Calculated properties

According to RPBE, a Pd monomer on bare TaC(100) (remark: the same calculation in r2SCAN+rVV10 missed its lab check on metal adatoms) has an E_ad, free-atom reference (negative for exothermic adsorption) of -2.668 eV. According to HSE06+D3(BJ)//r2SCAN+rVV10, a single Zn adatom on Si(100)-(2×1), with one OH and one H on each dimer, and every OH on the same side of the row (remark: the same calculation in r2SCAN+rVV10 missed its lab check on metal adatoms; the adatom is only metastable, as it can react with the surface; D3's coefficients switch near this geometry) has an E_ad, free-atom reference (negative for exothermic adsorption) of -0.398 eV. At the RPBE level, a single adsorbed tantalum atom on (111)-oriented rhodium strained 1.5% in biaxial tension (remark: the same calculation in r2SCAN+rVV10 missed its lab check on metal adatoms) shows an E_ad, free-atom reference (negative for exothermic adsorption) of -7.387 eV. According to PBEsol, a single Ir atom adsorbed on monolayer MoS2 (remark: the same calculation in r2SCAN+rVV10 missed its lab check on metal adatoms) has an E_ad, free-atom reference (negative for exothermic adsorption) of -4.089 eV. At the r2SCAN+rVV10 level, a single P adatom on bare AlN(10-10) (remark: not checked against measurements) shows an E_ad, free-atom reference (negative for exothermic adsorption) of -2.868 eV. At the r2SCAN+rVV10 level, a single adsorbed osmium atom on bare (0001)-oriented theta-TaN terminated by its tantalum plane (remark: this method missed its lab check on metal adatoms; the program warned about an electronic state; the slab's magnetism may be an artefact) shows an E_ad, free-atom reference (negative for exothermic adsorption) of -8.321 eV. At the RPBE level, an isolated W adatom on Ru(0001) with 25% Mo in the top layer (remark: the same calculation in r2SCAN+rVV10 missed its lab check on metal adatoms; the added element's arrangement is assumed) shows an E_ad, free-atom reference (negative for exothermic adsorption) of -6.468 eV. According to HSE06+D3(BJ)//r2SCAN+rVV10, an isolated Na atom adsorbed on bare α-SiO2(0001) terminated by Si–O–Si siloxane bridges (remark: the same calculation in r2SCAN+rVV10 missed its lab check on metal adatoms) has an E_ad, free-atom reference (negative for exothermic adsorption) of -0.147 eV. At the r2SCAN+rVV10 level, a single Si atom adsorbed on monolayer MoTe2 (remark: not checked against measurements; functionals disagree on its spin) shows an E_ad, free-atom reference (negative for exothermic adsorption) of -1.396 eV. According to r2SCAN+rVV10, a Hf adatom on Pt(100) (remark: this method missed its lab check on metal adatoms) has an E_ad, free-atom reference (negative for exothermic adsorption) of -9.793 eV. According to RPBE, a Zr adatom on Ag(100) (remark: the same calculation in r2SCAN+rVV10 missed its lab check on metal adatoms) has an E_ad, free-atom reference (negative for exothermic adsorption) of -2.914 eV. According to r2SCAN+rVV10, a single Ge adatom on the uncovered wurtzite ZnO(10-10) surface (remark: not checked against measurements; a lower site may have been missed; the adatom is metastable, as it's lower once it enters or rearranges the surface) has an E_ad, free-atom reference (negative for exothermic adsorption) of -2.705 eV.